We ran DFT-r2SCAN on Ni3Si on O-terminated diamond(111) and found that its interface energy is -1.33 J/m².
When SiGe(110) with a chromium overlayer is calculated with DFT-r2SCAN, the interface energy is 1.17 J/m².
When zinc oxide (10$\bar{1}$0) with a titanium monotelluride overlayer is calculated with DFT-r2SCAN, the interface energy is -3.40 J/m².
When aluminum nitride (0001) with a titanium aluminide overlayer is calculated with DFT-r2SCAN, the interface energy is 1.96 J/m².
We ran DFT-r2SCAN on aluminum nitride (10$\bar{1}$0) with a ZrOs$_2$ overlayer and found that its interface energy is 2.04 J/m².
When aluminum antimonide (110) with an antimony overlayer is calculated with DFT-r2SCAN, the interface energy is 0.49 J/m².
When zinc oxide (10$\bar{1}$0) with a ZrCu$_5$ overlayer is calculated with DFT-r2SCAN, the interface energy is -0.49 J/m².
When ZrIr2 on InAs(001) is calculated with DFT-r2SCAN, the interface energy is 0.81 J/m².